Simulation summary

compound; symmetry; system; method; remark; result
ferroelectric LiTaO3; R3c; Mn on Li's site; DFT-HSE06; this charge state isn't settled; "nearest-neighbor Mn-O distance (charge state +3) 1.91 Å; Mn dopant offset from the lattice site at q = +3 0.30 Å; nearest-neighbor Mn-O distance (charge state +2) 1.93 Å; Mn dopant offset from the lattice site at q = +2 0.20 Å; nearest-neighbor Mn-O distance (charge state +1) 2.07 Å; Mn dopant offset from the lattice site at q = +1 0.06 Å"
ceria (cerium dioxide); -; Mn-on-Ce substitution; DFT-r2SCAN; -; "nearest-neighbor Mn-O distance (charge state -1) 1.89 Å; Mn dopant offset from the lattice site at q = -1 0.88 Å"